Calculated properties

Pt₄Ni₃Pd₃Cu₂ [#139] was studied in GGA-PBEsol, where its excess enthalpy over a mechanical mixture of P4/mmm Pt₂Pd₃Cu and P4/mmm Pt₂Ni₃Cu equals 20.60 meV per atom, its Poisson's ratio (Hill) equals 0.346, its isotropic aggregate V_P equals 4.708 km/s, its transverse elastic wave velocity in the polycrystal equals 2.282 km/s and its θ_D^el equals 322.5 K.